DFT results

Task: estimate the harmonic transition-state theory on optB88-vdW//rev-vdW-DF2 result for W(CH₃)(ads) → W(ads) + CH₃(ads) on W(110) (remark: the same calculation in rev-vdW-DF2 missed its lab check on barriers).
Answer: log10 of the forward rate constant in s⁻¹ (200 °C) 7.6, log10 of the forward rate constant in s⁻¹ (300 °C) 8.2, log10 of the forward rate constant in s⁻¹ (400 °C) 8.6 and log10 of the backward rate constant in s⁻¹ (300 °C, per site at unit coverages) 7.6

Q: What does rev-vdW-DF2 give for BH₂N(C(CH₃)(NCH₃))(CH₃)* → BHN(C(CH₃)(NCH₃))(CH₃)* + H* on the Ru(101̄5) surface (remark: not checked against measurements; a bond is so stretched that an adsorbate may be little more than its pieces)?
A: The reaction energy (each species adsorbed separately) is -0.28 eV.